DFT results

crystal	case	method	remark	oxygen K-edge XAS onset (0.25 Mb cross-section threshold) [eV]	normalized first moment of the O K-edge XAS spectrum over 528–548 eV [eV]	1st peak energy in O K-XANES (of 2 peaks) [eV]	energy of the 2nd of 2 peaks in the O K-edge XANES [eV]
amorphous InGaZnO4 of low density (5.53 g/cm³)	O atom (neighbours In at 2.09 Å (which has 5 O), In at 2.21 Å (6 O), In at 2.22 Å (6 O), In at 2.45 Å (6 O)), defect-free, quenched sample 2, 1 eV broadening, energy scale calibrated to ZnO's measured peak	r2SCAN with half a core hole	such values missed their lab check; a learned potential made the glass	530.98	538.23	532.8	538.2